First-principles data

[r2SCAN+rVV10] sodium hexahydroxostannate (Na2Sn(OH)6) (space group R-3): formation energy from the elements = -1.46 eV/atom
[r2SCAN meta-GGA] Ca3In2N4 (space group Pnnm): formation energy from the elements = -0.65 eV/atom
[r2SCAN+rVV10] Cs3Cu3P2 (space group R-3m): formation energy from the elements = -0.39 eV/atom
[r2SCAN meta-GGA] Cu3Zr5Te12 (space group P2/m): formation energy from the elements = -0.82 eV/atom
[HSE06+D3] NaPS2 (space group P21/m): formation energy from the elements = -0.71 eV/atom
[HSE06+D3] InBiTeSe2 (space group P3m1): formation energy from the elements = -0.46 eV/atom
[r2SCAN+rVV10] KRbO (space group P-62m): formation energy from the elements = -1.16 eV/atom
[r2SCAN meta-GGA] IrRh6Mg (space group Fm-3m): formation energy from the elements = -0.18 eV/atom
[r2SCAN+rVV10] Ag2BaGeS4 (space group I-42m): formation energy from the elements = -0.93 eV/atom
[r2SCAN meta-GGA] ordered Ba0.5Sr0.5Be2N2 (space group I422): formation energy from the elements = -1.17 eV/atom
[r2SCAN meta-GGA] MoNb2B (space group Cmcm): formation energy from the elements = -0.46 eV/atom
[r2SCAN+rVV10] ordered K0.5Li0.5GaSb (space group P3m1): formation energy from the elements = -0.46 eV/atom
[r2SCAN meta-GGA] Ni3Bi5S2 (space group P-3m1): formation energy from the elements = -0.08 eV/atom
[r2SCAN+rVV10] RuZrTe (space group F-43m): formation energy from the elements = -0.83 eV/atom
[r2SCAN+rVV10] lead tetrafluorostannate (PbSnF4) (space group R-3m): formation energy from the elements = -2.44 eV/atom
[r2SCAN meta-GGA] VTaH3 (space group Cmme): formation energy from the elements = -0.17 eV/atom
[r2SCAN+rVV10] SnBi2Se4 (space group R3m): formation energy from the elements = -0.41 eV/atom
[r2SCAN meta-GGA] layered RhLiO2: formation energy from the elements = -1.42 eV/atom
[r2SCAN meta-GGA] SrPF7 (space group P21/m): formation energy from the elements = -3.32 eV/atom
[r2SCAN meta-GGA] Zr3Y2O9 (space group P1): formation energy from the elements = -3.80 eV/atom
[r2SCAN meta-GGA] LuRhIn5 (space group P4/mmm): formation energy from the elements = -0.47 eV/atom
[r2SCAN meta-GGA] Ti3PtN2 (space group P63/mmc): formation energy from the elements = -1.58 eV/atom
[r2SCAN+rVV10] InNaK2Sb2 (space group Cmce): formation energy from the elements = -0.62 eV/atom
[r2SCAN meta-GGA] Bi6BaCs (space group R-3m): formation energy from the elements = -0.33 eV/atom